Task: estimate the DFT (r2SCAN) result for YCo3Ge2 (P6/mmm).
Answer: width of hyperbolic range 0.00 eV and mean interband ε2 from 800 to 2500 nm 32

Q: What does DFT (r2SCAN) give for Zr2Pd (No. 140)?
A: The width of hyperbolic range is 0.00 eV and the mean interband ε2 from 800 to 2500 nm is 61.

Task: estimate the DFT (r2SCAN) result for SrAg3Zn2 (No. 63).
Answer: width of hyperbolic range 0.00 eV and mean interband ε2 from 800 to 2500 nm 41

Task: estimate the DFT (r2SCAN) result for Mg8Pt2In (No. 12).
Answer: width of hyperbolic range 0.00 eV and mean interband ε2 from 800 to 2500 nm 50

Q: What does DFT (r2SCAN) give for HfTaCN (No. 160)?
A: The width of hyperbolic range is 0.33 eV and the mean interband ε2 from 800 to 2500 nm is 18.

Q: What does DFT (r2SCAN) give for CaAg2Zn10 (No. 69)?
A: The width of hyperbolic range is 0.00 eV and the mean interband ε2 from 800 to 2500 nm is 59.

Task: estimate the DFT (r2SCAN) result for Mg5ZnGa (No. 123).
Answer: width of hyperbolic range 0.00 eV and mean interband ε2 from 800 to 2500 nm 39

Task: estimate the DFT (r2SCAN) result for BaPd5Sb2 (Immm).
Answer: width of hyperbolic range 0.00 eV and mean interband ε2 from 800 to 2500 nm 28